Calculated properties

formula & case & functional & remark & initial-state Zr 3d core-level binding-energy shift relative to the perfect crystal, averaged over 2 atoms 2.6 Å from the defect center [eV] & initial-state chemical shift of the zirconium 3d binding energy for one atom 3.0 Å from the centre of the defect, referenced to the perfect lattice [eV] & initial-state chemical shift of the zirconium 3d binding energy for one atom 4.7 Å from the centre of the defect, referenced to the perfect lattice [eV] \\
\hline
monoclinic ZrO$_{2}$ & complex of hafnium on the zirconium site and nitrogen on the oxygen site, charge state -1, at the O site coordinated by 4 Zr at 2.15–2.27 Å & r²SCAN & such values missed their lab check, which had only other elements & -0.50 & -0.51 & -0.24 \\